formula, symmetry, theory, magnetic moment [μ_B/atom]
AlZr3O3N3, R-3, r2SCAN, 0.00
Ca2UOs2, P4/mbm, r2SCAN, 0.33
manganese(IV) oxide, P4_2/m, r2SCAN, 0.00
Sr2GaOsO6, P4/mmm, HSE06, 0.00